{"compound": "WBr5(a) → WBr4(a) + Br(a) on Si-terminated t-WSi2(112) predosed to a coverage of 7.2 H atoms/nm²", "system": "in-plane cell area 1.24 nm²", "method": "rev-vdW-DF2", "remark": "the layer rearranges into a higher form than its reference, and a lower one may exist", "stretched W-Br bond length in the TS geometry (bond breaking) [Å]": 3.34, "imaginary frequency of the transition state (magnitude, rigid slab) [cm^-1]": 33, "net Bader charge on the adsorbate in the activated complex [e]": -1.41, "zero-point energy contribution to the forward activation barrier [eV]": -0.01}